PBE predicts that gold (100) with layers of MgO, MnO and MgO (bottom to top) at −1% strain has a work function W of 3.14 eV, an ordering energy (ΔE_ord) of -36.0 meV, a film stress × thickness of -1.47 N/m and a work of separation W_sep of 1.57 J m-2.
DFT-r2SCAN predicts that MgAlF5 in C2/c has a computed minimum vertical gap between the valence and conduction bands of 7.95 eV.
r²SCAN+rVV10 predicts that a (1 1 0)-oriented surface of tetragonal Na4S4Sn in P-421c has an ionisation energy I at the semilocal level of 5.01 eV and an electron affinity (semilocal DFT) of 2.40 eV.
DFT-r2SCAN predicts that tetragonal Co2Ge2Yb in I4/mmm has an atomic volume of 15.5 Å^3/atom.
LDA predicts that the type-B CoSi2/Si interface with 1/3 ML As in plane 2 and a doping concentration of 3 × 10²⁰ cm⁻³ has an energy barrier for electrons of 0.113 eV, a work of separation W_sep of 3.16 J m-2, a Fermi level depth in the slab's bands of 0.00 eV and a decimal logarithm of the specific contact resistivity ρ_c on the n-doped semiconductor of -9.32 Ω cm².
DFT-PBEsol predicts that monoclinic N5YZr3 in Cm (compare: mixture) has a volume V from the PBE functional revised for solids (PBEsol) of 13.63 Å^3/atom and an E_form at the PBEsol level of -1.714 eV per atom.
DFT-HSE06 gives trigonal GaHf2Se6Y in P-31m a computed minimum vertical gap between the valence and conduction bands of 1.19 eV.
DFT-r2SCAN gives the (10-10) surface of Tb3CuSnS7 in P63 (remark: 4f levels left out) an ionization energy of 5.80 eV.
DFT-r2SCAN gives cubic Ba2O6VY in Fm-3m a formation energy of -3.20 eV per atom.
DFT-r2SCAN predicts that BaZn2O3 in Pna21 has a density of 5.92 g cm⁻³, an energy relative to competing phases of 7 meV atom⁻¹ and a cohesive energy per atom of 4.30 eV per atom.
r²SCAN+rVV10 gives Ruddlesden-Popper Cd2Cl7Rb3 a formation energy of -1.90 eV per atom.
Band-to-band tunnelling model with HSE06 gap and PBE momentum matrix elements predicts that 3C-BP (20 µm thick, doping 3e15 cm⁻³) (remark: an upper limit) has a log₁₀ tunnelling current density at breakdown of -20 A/cm².
DFT-r2SCAN predicts that a (2 1 0)-oriented surface of cubic NiY in Pm-3m (spin-unpolarized) has a WF of 3.26 eV.
DFT-PBE predicts that HfTa in Pm-3m has a formation energy of 0.20 eV per atom.
DD-r²SCANH with spin-orbit coupling gives α-LiGaO2 in R-3m an E_g^dir − E_g (DD-r2SCANH) of 0.21 eV.
DFT-PBE gives a (1 1 1)-oriented surface of cubic PtY in Pm-3m a WF of 3.24 eV.
DFT-PBE gives tetragonal BaLa3SbSn in P4/nmm an atomic volume of 36.4 Å^3/atom.
PBE predicts that Pt/Ru(0001) at −1.5% strain, 300 °C, 3000 Pa has a minimum energy change for swapping with a second-layer atom of 0.48 eV, an O + H barrier height of 0.65 eV, a barrier to reaction between OH and H of 0.25 eV and a log10 of the surface cleaning time in seconds of -5.81.
DFT-PBEsol gives monoclinic As2NiPr in P21/m a density of 7.55 g cm⁻³ and a density of states at the Fermi energy of 0.87 per eV per atom.
DFT-r2SCAN gives rhombohedral AsF6Na in R-3 an atomic volume of 13.7 Å^3/atom.
band alignment in G0W0 (on r²SCAN's bands) predicts that the (0001) surface of AlGeSe in R-3m has an electron affinity χ of the lowest-energy surface from G_0W_0 of 3.56 eV.
LDA (rigid bands) gives CH3|Si2|Cl at −0.7% strain with 8.5×10¹² electrons per cm² a Stark shift of the band gap of -26 meV, a gate bias of 2.29 V and a t_CET of 1.67 nm.
r²SCAN+D4 predicts that monoclinic AuSe in P2/m has a density of 8.53 g cm⁻³.
HSE06 with PBE spin-orbit shift and PBE potential alignment gives SiGe3 on SiGe at +2.2% strain, with Ga–Sb pairs (remark: positive if it keeps its carrier in the second material) a valence-band offset ΔE_v of 0.429 eV and a CB offset of -0.338 eV.